Computed values

reaction Sc(cyclo[CCHCHCHCH])Cp2* → ScCp2* + cyclo[CCHCHCHCH]* on Sc/Si-terminated ScSi(010) (axes c < a < b) by rev-vdW-DF2 (remark: this method missed its lab check; an adsorbate's ring lies on the surface, and has nearly left its metal; the saddle has no imaginary mode on a rigid slab; the barrier may be too low, as DFT didn't follow the whole path) -> ETS − EIS, with the adsorbed reactant as initial state 0.94 eV
breakdown of CH3OH* into CH3* and OH* on an Ir(111) surface carrying a preadsorbed Cl layer of 7.8 atoms per nm², cell cross-section 1.03 nm^2 by optB88-vdW//rev-vdW-DF2 (remark: the same calculation in rev-vdW-DF2 missed its lab check on clean surfaces' barriers; the layer rearranges into a higher form than its reference, and a lower one may exist; the search may have missed a lower arrangement of the layer; a lower path, on which other bonds change too, may exist) -> ETS − EIS, with the adsorbed reactant as initial state 2.66 eV, reverse barrier referenced to the products adsorbed separately 2.03 eV